Computed values

Sn3GeO5 [P21, no. 4] / r²SCAN / E_form: -1.47 eV/atom
GaVHf [I4/mmm, no. 139] / GGA-PBEsol / E_form: -0.37 eV/atom